Calculated properties

Compound & Symmetry & Case & Theory & Remark & Result \\
\hline
InNbO4 & P2/c & +1% uniaxial strain along [010] & evGW@r2SCAN & - & calculated band gap 5.37 eV \\
Y$_{3}$GeS$_{2}$ & C2/c, no. 15 & - & MACE-MPA-0 (machine-learned potential) & without LO-TO splitting & highest phonon wavenumber at q = 0 (without LO–TO splitting) 251 1/cm \\
Sc$_{3}$HfZn$_{4}$ & P4/mmm, no. 123 & - & HSE06 hybrid DFT & - & electronic density of states near the Fermi level (within about 0.2 eV) 0.532 states/eV per atom; Voigt–Reuss–Hill shear modulus 53.39 GPa; VRH-averaged elastic modulus E 132.9 GPa; elastic constant C$_{11}$ 123.6 GPa; elastic constant C$_{12}$ 69.12 GPa; elastic constant C$_{13}$ 67.59 GPa \\
Ru$_{4}$LiGaGe$_{2}$ & P4/mmm, no. 123 & - & PET-OMat-S (machine-learned potential) & - & elastic constant C$_{44}$ 92.36 GPa; VRH Poisson's ratio 0.301; polycrystalline longitudinal sound velocity 5.586 km s⁻¹; transverse elastic wave velocity in the polycrystal 2.979 km s⁻¹; Debye temperature derived from elastic moduli 416.4 K \\
NpAl3 & Pm-3m & - & DFT (PBEsol) & not the ground state & lowest zone-center optical phonon frequency (negative if imaginary) 187.3 1/cm \\
BaSrCa$_{4}$P$_{2}$Sb$_{2}$ & I4mm, no. 107 & - & DD-RSH-CAM & - & calculated band gap 2.35 eV \\
KLiCdSe2 & C2/m & - & r2SCAN+rVV10 & - & hole effective mass m$_{h}$* harmonically averaged over directions 0.639 mₑ \\
Mg$_{6}$CdAl & P4/mmm, no. 123 & - & HSE06 hybrid DFT & doubtful: it includes the strain energy of another functional's geometry & formation energy per atom -0.02 eV per atom \\
ordered MgS$_{0.6}$Te$_{0.4}$ & Immm, no. 71 & - & DFT (PBEsol) & - & mean atomic volume 20.7 Å³ per atom \\
C$_{2}$H$_{2}$Cl$_{4}$ & P2$_{1}$/c, no. 14 & - & r2SCAN+D3(BJ) & doubtful & hole effective mass m$_{h}$* harmonically averaged over directions 3.093 mₑ \\
Mg2Ge2P3As & Pm & -3% uniaxial strain along [001] & mBEEF & - & calculated band gap 0.00 eV \\
Ni$_{4}$Cu$_{3}$ & I4/mmm, no. 139 & - & MS-B86bl & - & net magnetic moment μ 0.30 μB per atom \\
Co$_{2}$Ni$_{2}$AgAl$_{5}$ & P2/m, no. 10 & constrained to the Co$_{2}$Ni$_{2}$CuAl$_{5}$ lattice & DFT (PBEsol) & - & electronic density of states near the Fermi level (within about 0.2 eV) 0.474 states/eV per atom; highest spin moment of any atom 0.262 Bohr magnetons \\
NdCuIn3 & I4mm & - & LDA+U & - & net magnetic moment μ 0.62 μB per atom \\
Sr$_{2}$Au$_{2}$AsSb & P3m1, no. 156 & constrained to the Ca$_{2}$Au$_{2}$AsSb lattice & DFT (PBEsol) & - & electronic density of states near the Fermi level (within about 0.2 eV) 0.052 states/eV per atom \\
MnFe$_{4}$Pd$_{4}$Ni & P4mm, no. 99 & - & PET-OMat-S (machine-learned potential) & - & lowest zone-center optical phonon frequency (negative if imaginary) 53.80 1/cm \\